{"formula": "zircon (ZrSiO4)", "case": "phosphorus substitutional on silicon complexed with an oxygen-site vacancy, ground-state configuration in each charge state", "xc": "HSE06", "remark": "not checked against measurements", "relaxation volume (charge +1, Fermi level at the valence band top) [Å³]": -3.8, "relaxation volume (charge +1, Fermi level at the conduction band bottom) [Å³]": 0.6, "slope of the formation energy with tensile biaxial strain in the (001) plane (charge +1, Fermi level at the valence band top) [meV/%]": 27, "slope of the formation energy with tensile strain under uniaxial stress along [100] (charge +1, Fermi level at the valence band top, minimum over orientations) [meV/%]": 1, "slope of the formation energy with tensile strain under uniaxial stress along [100] (charge +1, Fermi level at the valence band top, maximum over orientations) [meV/%]": 24}
{"formula": "HfO2", "sg": "Pca21", "case": "C on O's site next to Ta on Hf's site, in its lowest form at each charge", "xc": "DD-r2SCAN", "remark": "not checked against measurements", "relaxation volume (charge -3, Fermi level at the valence band top) [Å³]": 10.7, "relaxation volume (charge -3, Fermi level at the conduction band bottom) [Å³]": 5.2, "slope of the formation energy with tensile biaxial strain in the (001) plane (charge -3, Fermi level at the valence band top) [meV/%]": -128, "slope of the formation energy with tensile strain under uniaxial stress along [100] (charge -3, Fermi level at the valence band top) [meV/%]": -8}
{"formula": "theta-Al2O3", "case": "gallium substitutional on aluminum complexed with an oxygen-site vacancy, ground-state configuration in each charge state", "xc": "HSE06", "remark": "not checked against measurements", "relaxation volume (charge -1, Fermi level at the valence band top) [Å³]": 2.8, "relaxation volume (charge -1, Fermi level at the conduction band bottom) [Å³]": -4.5}
{"formula": "beta-Si3N4", "sg": "P63/m", "case": "titanium substitutional on silicon complexed with an interstitial hydrogen atom, ground-state configuration in each charge state", "xc": "r²SCAN", "remark": "not checked against measurements", "relaxation volume (charge -1, Fermi level at the valence band top) [Å³]": 9.9, "relaxation volume (charge -1, Fermi level at the conduction band bottom) [Å³]": 7.6, "slope of the formation energy with tensile biaxial strain in the (001) plane (charge -1, Fermi level at the valence band top) [meV/%]": -175, "slope of the formation energy with tensile strain under uniaxial stress along [100] (charge -1, Fermi level at the valence band top, minimum over orientations) [meV/%]": -105, "slope of the formation energy with tensile strain under uniaxial stress along [100] (charge -1, Fermi level at the valence band top, maximum over orientations) [meV/%]": -16}
{"formula": "4H-SiC", "case": "magnesium substitutional on silicon complexed with a sulfur substitutional on carbon, ground-state configuration in each charge state", "xc": "HSE06", "remark": "not checked against measurements", "relaxation volume (charge +1, Fermi level at the valence band top) [Å³]": 15.3, "relaxation volume (charge +1, Fermi level at the conduction band bottom) [Å³]": 15.7, "slope of the formation energy with tensile biaxial strain in the (001) plane (charge +1, Fermi level at the valence band top) [meV/%]": -500, "slope of the formation energy with tensile strain under uniaxial stress along [100] (charge +1, Fermi level at the valence band top, minimum over orientations) [meV/%]": -233, "slope of the formation energy with tensile strain under uniaxial stress along [100] (charge +1, Fermi level at the valence band top, maximum over orientations) [meV/%]": -180}
{"formula": "TaN", "sg": "P-6m2", "case": "I trapped at a vacancy of N, I next to 6 Ta and 8 N", "xc": "r²SCAN", "remark": "rough, from a coarse k-mesh", "relaxation volume [Å³]": 21.0}
{"formula": "rutile SnO2", "case": "indium substitutional on tin complexed with a nitrogen substitutional on oxygen, ground-state configuration in each charge state", "xc": "r²SCAN", "remark": "the pair may not be bound; not checked against measurements", "relaxation volume (charge -1, Fermi level at the valence band top) [Å³]": 7.8, "relaxation volume (charge -1, Fermi level at the conduction band bottom) [Å³]": -0.8}
{"formula": "ScAl", "sg": "Pm-3m", "case": "helium diffusing interstitially, He surrounded by 1 Sc and 1 Al at the rate-determining saddle point for three-dimensional diffusion", "xc": "r²SCAN", "remark": "rough, from a coarse k-mesh", "relaxation volume [Å³]": 13.1}
{"formula": "rhombohedral LaAlO3", "sg": "R-3c", "case": "Ca on La's site next to interstitial H, in its lowest form at each charge", "xc": "HSE06", "remark": "rough, as the host's stress is far from linear; not checked against measurements", "relaxation volume (charge 0) [Å³]": 1.1, "slope of the formation energy with tensile biaxial strain in the (001) plane (charge 0) [meV/%]": -38, "slope of the formation energy with tensile strain under uniaxial stress along [100] (charge 0, minimum over orientations) [meV/%]": -19, "slope of the formation energy with tensile strain under uniaxial stress along [100] (charge 0, maximum over orientations) [meV/%]": -2}
{"formula": "alpha-quartz SiO2", "case": "aluminum substitutional on silicon complexed with an interstitial lithium atom, ground-state configuration in each charge state", "xc": "HSEsol", "remark": "not checked against measurements", "relaxation volume (charge 0) [Å³]": 16.1, "slope of the formation energy with tensile biaxial strain in the (001) plane (charge 0) [meV/%]": -73, "slope of the formation energy with tensile strain under uniaxial stress along [100] (charge 0, minimum over orientations) [meV/%]": -42, "slope of the formation energy with tensile strain under uniaxial stress along [100] (charge 0, maximum over orientations) [meV/%]": -12}
{"formula": "wurtzite GaN", "sg": "P63mc", "case": "manganese substitutional on gallium complexed with an interstitial hydrogen atom, ground-state configuration in each charge state", "xc": "r²SCAN", "remark": "not checked against measurements", "relaxation volume (charge 0) [Å³]": 8.9, "slope of the formation energy with tensile biaxial strain in the (001) plane (charge 0) [meV/%]": -164, "slope of the formation energy with tensile strain under uniaxial stress along [100] (charge 0) [meV/%]": -55}
{"formula": "BN", "sg": "F-43m", "case": "O on N's site next to Si on B's site, in its lowest form at each charge", "xc": "HSE06", "remark": "the pair may not be bound; not checked against measurements", "relaxation volume (charge +2, Fermi level at the valence band top) [Å³]": 7.7, "relaxation volume (charge +2, Fermi level at the conduction band bottom) [Å³]": 8.8, "slope of the formation energy with tensile biaxial strain in the (001) plane (charge +2, Fermi level at the valence band top) [meV/%]": -303, "slope of the formation energy with tensile strain under uniaxial stress along [110] (charge +2, Fermi level at the valence band top, minimum over orientations) [meV/%]": -167, "slope of the formation energy with tensile strain under uniaxial stress along [110] (charge +2, Fermi level at the valence band top, maximum over orientations) [meV/%]": -139}